[DFT (PBEsol)] rhombohedral Ag6NiF8 (R-3): electronic density of states near the Fermi level (within about 0.4 eV) = 0.364 states/eV per atom, spin polarization near the Fermi level = -50.37 %, maximum atom-resolved spin moment = 1.664 μB